{"compound": "Au1 Cr1 Te2", "space_group": "R3̄m, No. 166", "method": "r2SCAN meta-GGA", "formation energy from the elements [eV per atom]": -0.3}
{"compound": "ordered In₀.₂₅Al₀.₇₅P₀.₇₅As₀.₂₅ (010) surface", "space_group": "Cm, No. 8", "system": "6.0 Å slab", "method": "DFT-LDA", "E_vac − E_CBM [eV]": 5.1}
{"compound": "Ge2 Nb1 Si4 W2 (110) surface", "space_group": "I4mm, No. 107", "system": "6.9 Å slab", "method": "r2SCAN+SOC", "remark": "doubtful: it includes the strain energy of another functional's geometry", "γ_surf [J/m²]": 2.1}
{"compound": "L12 AuCu₃", "space_group": "Pm3̄m, No. 221", "system": "Ge-on-Au substitution, substitution level 1/8", "method": "PET-MAD-S 1.6 (machine-learned potential)", "energy of substitution [eV]": 0.5}
{"compound": "Cd3 Cs1 Li1 O4", "space_group": "Cm, No. 8", "method": "HSE06 hybrid DFT", "calculated widest DOS gap near the Fermi level EF [eV]": 2.280, "calculated occupied-unoccupied gap [eV]": 2.280}
{"compound": "Hf5TiNbN7", "space_group": "R3m", "system": "Sn substituting for Hf (site 4 of 5), 6.67% Sn", "method": "r2SCAN meta-GGA", "unit cell dimension a [Å]": 3.180, "c-axis length [Å]": 54.60, "average nearest-neighbor distance at the 6-coordinate dopant site [Å]": 2.386, "ΔV_atom/V_atom [%]": 1.640}
{"compound": "ordered Fe₂Co₃Al₀.₅Ga₀.₅", "space_group": "C2/m, No. 12", "method": "MACE-MPA-0 (machine-learned potential)", "shear modulus (VRH average) [GPa]": 96.83, "E_Hill [GPa]": 249.0, "Γ-point frequency of the computational cell's topmost phonon branch [cm-1]": 343.8, "mixing enthalpy with respect to Cmmm Fe₂Co₃Al and Cmmm Fe₂Co₃Ga [meV per atom]": 0.913, "Poisson's ratio (Hill)": 0.286, "longitudinal wave speed cL in a polycrystal [km s⁻¹]": 6.372}
{"compound": "Hg1 Tl1", "space_group": "Pm3̄m, No. 221", "method": "r2SCAN meta-GGA", "formation energy from the elements [eV per atom]": 0.0}
{"compound": "Ca1 Ga2 Pd1 Pt1", "space_group": "I4̄m2, No. 119", "system": "Ge-on-Ga substitution, substitution level 1/10", "method": "BEEF-vdW", "remark": "doubtful: it includes the strain energy of another functional's geometry", "energy of substitution [eV]": 0.1}
{"compound": "Sr3ZnIn", "space_group": "Cmcm", "system": "(001) surface, 11.3 Å film", "method": "r2SCAN meta-GGA", "E_vac − EF [eV]": 2.9}
{"compound": "ordered SrZnIn₀.₅Ga₂.₅", "space_group": "C2, No. 5", "method": "DFT-LDA", "DOS near EF (about ±0.4 eV) [states/eV per atom]": 0.329}
{"compound": "Ga3Al2P2As3", "space_group": "Cm", "system": "neutral As vacancy (next to 3 Al and 1 Ga), 30-atom cell", "method": "DFT-LDA", "remark": "doubtful", "net spin magnetisation per cell [Bohr magnetons]": 0.000, "largest local spin magnetic moment μ_spin [Bohr magnetons]": 0.000}
{"compound": "Cd7S2Se3Te2", "space_group": "Cm", "system": "As substituting for Te (site 2 of 2), 1 in 6", "method": "DFT (PBEsol)", "remark": "doubtful: it includes the strain energy of another functional's geometry", "energy of substitution [eV]": 1.1}
{"compound": "L12 Fe3Ga", "space_group": "Pm-3m", "method": "PBEsol+DMFT", "largest long-lived d-shell local moment in the paramagnetic state [Bohr magnetons]": 1.648, "largest instantaneous d-shell magnetic moment [Bohr magnetons]": 2.252}
{"compound": "Mo2 Si3 Ta2 W1", "space_group": "C2/c, No. 15", "system": "Pb-on-Ta substitution, substitution level 1/8", "method": "DFT-LDA", "DOS near EF (about ±0.4 eV) [states/eV per atom]": 0.555}
{"compound": "B7 N4 P3", "space_group": "Cm, No. 8", "method": "rVV10", "me* [mₑ]": 0.47}